At the r2SCAN on HSE06 geometries level, S on N's site next to a vacancy of N in wurtzite AlN [P63mc] (charge +1, spin 1/2, about C1 symmetry, nucleus: Al with 3 N at 1.87 to 1.89 Å, 3.12 Å from the atom with the most spin) shows a ²⁷Al quadrupolar coupling constant of 10.3 MHz and a spin density integrated over the atom's Voronoi cell of 0.155 electrons. At the PBEsol on HSE06 geometries level, the Hf$_\text{Al}$–Si$_\text{Al}$ center in alpha-Al$_2$O$_3$ (charge +1, spin 1/2, about C3 symmetry, nucleus: Al with 6 O at 1.81 to 2.01 Å, 3.8 Å from the atom with the most spin, mean of 3 alike) (remark: this charge is never the stable one; the sign means little, as η is near 1) shows a ²⁷Al quadrupolar coupling constant of -3.93 MHz.